DFT results

SnZnHg2S4 [P-42m]
functional: r²SCAN+rVV10
remark: doubtful: the gap is so narrow that the bands may be inverted
direction-averaged hole mass m<sub>h</sub> (harmonic mean): 0.646 mₑ

RbTlIn<sub>2</sub>I<sub>2</sub>Cl<sub>2</sub> [P2/m, no. 10]
functional: mBEEF
remark: doubtful
direction-averaged hole mass m<sub>h</sub> (harmonic mean): 0.466 mₑ

In<sub>3</sub>GaAl<sub>4</sub>As<sub>8</sub> [Pm, no. 6]
functional: r²SCAN
direction-averaged hole mass m<sub>h</sub> (harmonic mean): 0.181 mₑ

NdBr<sub>3</sub> [Cmcm, no. 63]
functional: mTASK
remark: doubtful: differences from other cells or methods may come from unequal k-meshes, smearings or other settings
direction-averaged hole mass m<sub>h</sub> (harmonic mean): 0.706 mₑ

BaSbO<sub>3</sub> [C2/m, no. 12]
functional: rVV10
remark: doubtful
direction-averaged hole mass m<sub>h</sub> (harmonic mean): 0.628 mₑ

Pb<sub>6</sub>Se<sub>5</sub>Te [P-3m1, no. 164]
functional: vdW-DF-C09
remark: doubtful
direction-averaged hole mass m<sub>h</sub> (harmonic mean): 0.130 mₑ

Cs<sub>2</sub>NiH<sub>4</sub> [I4/mmm, no. 139]
functional: DFT-LDA
direction-averaged hole mass m<sub>h</sub> (harmonic mean): 7.697 mₑ
Hill shear modulus: 4.41 GPa
isotropic Young's modulus in the Voigt–Reuss–Hill (VRH) scheme: 12.15 GPa
elastic constant C<sub>11</sub>: 16.82 GPa
elastic constant C<sub>12</sub>: 15.26 GPa

BaAg<sub>2</sub>SnTe<sub>2</sub>SSe [P1, no. 1]
functional: GGA-PBEsol
direction-averaged hole mass m<sub>h</sub> (harmonic mean): 0.428 mₑ

GaAl<sub>2</sub>BN<sub>4</sub> [I-4, no. 82]
functional: PBEsol+D3
direction-averaged hole mass m<sub>h</sub> (harmonic mean): 0.633 mₑ

BaPbAl4O8 [Pm]
functional: SCAN
remark: doubtful
direction-averaged hole mass m<sub>h</sub> (harmonic mean): 1.700 mₑ

Cd<sub>2</sub>ZnSeTe<sub>2</sub> [I-4m2, no. 119]
functional: rVV10
direction-averaged hole mass m<sub>h</sub> (harmonic mean): 0.097 mₑ

Sc3BiS6 [P21/m]
functional: GGA-PBEsol
direction-averaged hole mass m<sub>h</sub> (harmonic mean): 0.705 mₑ
Hill shear modulus: 37.69 GPa
isotropic Young's modulus in the Voigt–Reuss–Hill (VRH) scheme: 97.67 GPa
Poisson's ratio from the Hill-averaged bulk and shear moduli: 0.296
longitudinal sound velocity v<sub>l</sub> (polycrystalline): 5.433 km/s

GaAl<sub>3</sub>As<sub>3</sub>Bi [R3m, no. 160]
functional: r²SCAN
direction-averaged hole mass m<sub>h</sub> (harmonic mean): 0.159 mₑ
Hill shear modulus: 39.08 GPa
isotropic Young's modulus in the Voigt–Reuss–Hill (VRH) scheme: 97.68 GPa
elastic constant C<sub>11</sub>: 123.3 GPa
elastic constant C<sub>12</sub>: 38.91 GPa
elastic constant C<sub>13</sub>: 32.34 GPa

KAg<sub>3</sub>ZrS<sub>4</sub> [P-43m, no. 215]
functional: GGA-PBEsol
direction-averaged hole mass m<sub>h</sub> (harmonic mean): 0.746 mₑ
Hill shear modulus: 7.78 GPa
isotropic Young's modulus in the Voigt–Reuss–Hill (VRH) scheme: 21.89 GPa
elastic constant C<sub>11</sub>: 65.13 GPa
elastic constant C<sub>12</sub>: 26.00 GPa
elastic constant C<sub>44</sub>: 3.72 GPa

Cu<sub>2</sub>SnCl<sub>6</sub> [R-3, no. 148], two-dimensional (2D) nanosheet, 1 layer
functional: rVV10
direction-averaged hole mass m<sub>h</sub> (harmonic mean): 2.009 mₑ

Ga<sub>2</sub>Si<sub>2</sub>O<sub>7</sub> [P2<sub>1</sub>/c, no. 14]
functional: r²SCAN+D3(BJ)
remark: doubtful
direction-averaged hole mass m<sub>h</sub> (harmonic mean): 4.794 mₑ

Zn3HgBeTe5 [Imm2]
functional: N12
direction-averaged hole mass m<sub>h</sub> (harmonic mean): 0.189 mₑ

InAl<sub>4</sub>As<sub>4</sub>Sb [Imm2, no. 44]
functional: GGA-PBEsol
direction-averaged hole mass m<sub>h</sub> (harmonic mean): 0.344 mₑ

Cd3SSeTe [Cc]
functional: DFT-LDA
direction-averaged hole mass m<sub>h</sub> (harmonic mean): 0.147 mₑ

Ba4S3O [P-43m]
functional: r²SCAN
remark: doubtful
direction-averaged hole mass m<sub>h</sub> (harmonic mean): 2.824 mₑ

Cu4Sr4SOSe2F4 [No. 107]
functional: GGA-PBEsol
remark: doubtful
direction-averaged hole mass m<sub>h</sub> (harmonic mean): 0.787 mₑ

LuScC<sub>3</sub>N<sub>6</sub> [R3, no. 146]
functional: r²SCAN
direction-averaged hole mass m<sub>h</sub> (harmonic mean): 1.164 mₑ
Hill shear modulus: 28.72 GPa
isotropic Young's modulus in the Voigt–Reuss–Hill (VRH) scheme: 75.53 GPa
energy relative to the composition-weighted average of Lu<sub>2</sub>C<sub>3</sub>N<sub>6</sub> and Sc<sub>2</sub>C<sub>3</sub>N<sub>6</sub> in their R32 forms: -0.087 meV atom⁻¹
Poisson's ratio from the Hill-averaged bulk and shear moduli: 0.315
longitudinal sound velocity v<sub>l</sub> (polycrystalline): 5.456 km/s

Fr<sub>2</sub>Tl<sub>3</sub>I<sub>5</sub> [C2/m, no. 12]
functional: r²SCAN+D3(BJ)-ATM
remark: doubtful
direction-averaged hole mass m<sub>h</sub> (harmonic mean): 0.876 mₑ

CsRbCdPb [Ama2, no. 40]
functional: r²SCAN
direction-averaged hole mass m<sub>h</sub> (harmonic mean): 1.347 mₑ
energy relative to the composition-weighted average of Cs<sub>2</sub>CdPb and Rb<sub>2</sub>CdPb in their Cmcm forms: 3.623 meV atom⁻¹

Sb4O7 [P-1]
functional: r²SCAN
direction-averaged hole mass m<sub>h</sub> (harmonic mean): 1.698 mₑ
median energy of optical excitations: 6.852 eV

Rb<sub>2</sub>AgCoCl<sub>6</sub> [P-3m1, no. 164]
functional: r²SCAN
remark: doubtful
direction-averaged hole mass m<sub>h</sub> (harmonic mean): 3.370 mₑ

Cu2SiS3 [Imm2]
functional: HISS
remark: doubtful
direction-averaged hole mass m<sub>h</sub> (harmonic mean): 1.024 mₑ

Ti<sub>3</sub>Pt<sub>2</sub>NiGe<sub>3</sub> [P3m1, no. 156]
functional: r²SCAN+rVV10
direction-averaged hole mass m<sub>h</sub> (harmonic mean): 0.765 mₑ

Hg3InGa2Te3I3 [P31m]
functional: HSE06+D3(BJ)
direction-averaged hole mass m<sub>h</sub> (harmonic mean): 0.304 mₑ
Hill shear modulus: 14.30 GPa
isotropic Young's modulus in the Voigt–Reuss–Hill (VRH) scheme: 36.28 GPa
frequency of the highest optical mode at Γ in the computed cell: 250.9 1/cm
energy relative to the composition-weighted average of HgGaTeI and HgInTeI in their P3m1 forms: 0.473 meV atom⁻¹
Poisson's ratio from the Hill-averaged bulk and shear moduli: 0.269

HgVO<sub>3</sub> [P-1, no. 2]
functional: r²SCAN+D3(BJ)
remark: doubtful
direction-averaged hole mass m<sub>h</sub> (harmonic mean): 0.967 mₑ

BaBi<sub>2</sub>F<sub>12</sub> [P-1, no. 2], two-dimensional (2D) nanosheet, 2 layers
functional: r²SCAN+D4
remark: doubtful
direction-averaged hole mass m<sub>h</sub> (harmonic mean): 7.672 mₑ

CsVN<sub>2</sub> [Fd-3m, no. 227]
functional: HSE
remark: doubtful
direction-averaged hole mass m<sub>h</sub> (harmonic mean): 0.287 mₑ